Calculated properties

## isolated neutral Ga–As atom pair, lowest electronic state found, relative to the separate atoms
scalar-relativistic PBE0 results
remark: not checked against measurements
E_int at R = 2 Å: -1.043 eV
E_int at R = 2.2 Å: -1.761 eV

## decomposition of adsorbed SiHN(C(CH3)(NCH3))(CH3) to adsorbed N,N'-dimethylacetamidinate and adsorbed SiH over Si-terminated CoSi2(111), Me-amd: N,N'-dimethylacetamidinate
rev-vdW-DF2 results
remark: not checked against measurements
reaction energy relative to isolated adsorbed species, without coadsorbate interactions: 0.02 eV

## Pd5ZnP in P4/mmm, (111) top surface, current in that plane and perpendicular to [1-10], single crystal with fully diffuse surfaces
r2SCAN + a Boltzmann size-effect model results
remark: not checked against measurements; its bulk resistivity comes from a calculation that missed its lab check
resistivity of a 5 nm wide square wire at 295 K: 34.5 micro-ohm cm
resistivity of a 10 nm wide square wire at 295 K: 22.7 micro-ohm cm
resistivity of a 20 nm wide square wire at 295 K: 16.7 micro-ohm cm

## A-type La2O3, complex of an interstitial H atom and an O interstitial, in its lowest form at each charge
DD-r2SCAN results
remark: not checked against measurements
charge-state transition level (1+/1-) referenced to the VBM: 2.25 eV
pressure coefficient of the (+1/-1) transition level relative to the valence band maximum: 15 meV/GPa
d[EC − ε(+1/-1)]/dP: -12 meV/GPa

## cyclo[C(CC)CHCHCHCH]* → CHCHCHCHCCC* on Mo(110)
r2SCAN+rVV10//rev-vdW-DF2 results
remark: not checked against measurements
reaction energy relative to isolated adsorbed species, without coadsorbate interactions: -0.21 eV

## the gas-phase addition WOF4 + HI → W(OH)F4I
transition-state theory with Eckart tunneling on CCSD(T)//ωB97X-D3(BJ) results
remark: not checked against measurements; may be far slower at low pressure; its basis overbinds saddles with such heavy atoms, so the barrier is probably too low
log10 k at 100 °C (high-pressure limit, k in cm³ molecule⁻¹ s⁻¹): -27.2
log10 k at 200 °C (high-pressure limit, k in cm³ molecule⁻¹ s⁻¹): -24.3
log10 k at 300 °C (high-pressure limit, k in cm³ molecule⁻¹ s⁻¹): -22.3
log10 k at 400 °C (high-pressure limit, k in cm³ molecule⁻¹ s⁻¹): -20.9

## Ir(111), with a quarter layer of O in fcc hollows (2×2), Cl atom (bonded to Ta; Cl-Ta 2.28 Å; one of 2 alike) of intact adsorbed TaCl5, coverage 0.98 per nm²
r2SCAN on r2SCAN+rVV10 geometries results
remark: at best metastable, as a reacted form is lower; a bond of the surface opens
Bader charge on Cl in the ground state: -0.50 e
atoms-in-molecules (AIM) charge on Cl with the core vacancy present and its charge counted: 0.08 e
core-hole-induced increase in the adsorbate's Bader electron count (overestimates CT): 0.63

## C15 MgCu2, averaged over orientations, single crystal with fully diffuse surfaces
RPBE + a Boltzmann size-effect model results
remark: not checked against measurements; its bulk resistivity comes from a calculation that missed its lab check
thin-film resistivity at 295 K and 5 nm thickness: 12.4 micro-ohm cm
thin-film resistivity at 295 K and 10 nm thickness: 8.70 micro-ohm cm
thin-film resistivity at 295 K and 20 nm thickness: 6.65 micro-ohm cm
thin-film resistivity at 295 K and 50 nm thickness: 5.35 micro-ohm cm

## bare W(110), pentanenitrile adsorbed, 1.13 nm² cell, gas at 10 Pa
transition-state theory on rev-vdW-DF2//r2SCAN+rVV10 results
remark: this method missed its lab check on desorption
log10 of the fractional coverage of physisorbed or chemisorbed intact molecules in equilibrium with the gas at 250 °C, not counting reactions: 0.0

## InGaZnO4 in the amorphous phase, O atom (bonded to 1 In, 1 Ga and 2 Zn; 3.44 Å from the defect) at an O vacancy (charge 0; the missing O was bonded to 3 In and 1 Ga; nearest metals In at 1.8 Å, In at 2.0 Å, In at 2.2 Å, Ga at 2.4 Å and Ga at 3.3 Å)
r2SCAN results
remark: not checked against measurements; a learned potential made the glass; with the core hole its sign may differ
initial-state contribution to the O 1s binding energy shift from the average over O atoms in the defect-free film: 0.17 eV
initial-state oxygen 1s core-electron binding energy minus that of the same atom without the defect: -0.06 eV

## cubic ZrN in Fm-3m, no. 225, Zn_i diffusion
r2SCAN results
Bader charge on Zn in the most stable configuration: -0.99 e
μ(Zn) in the lowest-energy state: 0.0 μ_B
ground-state relaxation volume: 22.4 Å³
shortest Zn–N interatomic distance in the most stable configuration: 1.86 Å

## polar Pca2₁ phase of Hf0.5Zr0.5O2 with 9.38 cat.% Ce, stress-free, one quasi-random Zr15Hf14Ce3O64 cell
r2SCAN results
orientationally averaged static dielectric constant, clamped cell: 25.7
static dielectric constant along the long a axis at fixed strain: 22.1
static dielectric constant along b at fixed strain: 27.4
ε33^S (static, polar axis c): 27.7

## the gas-phase protolysis Rh(CH2CHCH2)(CO)2 + HI → RhI(CO)2 + CH3CHCH2
ωB97M-V//ωB97X-D3(BJ) results
remark: this method missed its lab check on transition metals' reaction enthalpies
heat of reaction ΔH at 298 K: 0.7 kJ mol⁻¹
ΔG_rxn (100 °C, 1 bar): -15.3 kJ mol⁻¹
ΔG_rxn (200 °C, 1 bar): -19.3 kJ mol⁻¹
ΔG_rxn (300 °C, 1 bar): -23.2 kJ mol⁻¹
ΔG_rxn (400 °C, 1 bar): -26.9 kJ mol⁻¹

## amorphous InZnO_x (In/Zn = 5/1), O atom (neighbours In at 2.12 Å (which has 5 O), In at 2.23 Å (6 O), In at 2.40 Å (6 O), In at 2.43 Å (6 O); 1.73 Å from the defect) at an O vacancy holding one H (charge +1; as H on metal; the missing O was bonded to 4 In; nearest metals In at 2.2 Å, In at 2.3 Å, In at 2.5 Å, In at 2.7 Å and Zn at 2.9 Å)
r2SCAN results
remark: such values missed their lab check; a learned potential made the glass; the sign means little, as η is near 1
C_Q(¹⁷O): 1.40 MHz
quadrupolar asymmetry: 0.82

## alpha-Ga2O3 in R-3c, Al on Ga's site
DD-RSH-CAM results
remark: a charge may not be stable; the carriers may be the host's own; the host's gap may be too wide
charge-state transition level (2+/1+) referenced to the VBM: 1.37 eV
charge-state transition level (2+/1+) under the CBM: 4.53 eV

## polar Pca2₁ phase of HfO2 with 6.25 cat.% Ti, clamped to the polar phase's (111) plane at -1% biaxial strain, in its own lowest orientation, one quasi-random Hf30Ti2O64 cell
r2SCAN results
remark: not checked against measurements
calculated bandgap (counting any defect levels): 3.40 eV